At the r2SCAN level, Sc₈CuSe₃ (space group Pm, #6) shows a magnetic moment of 0.0 μB per atom. According to r2SCAN, Na₄Pt₃RhO₈ (space group C2/m, #12) has a magnetic moment of 0.0 μB per atom.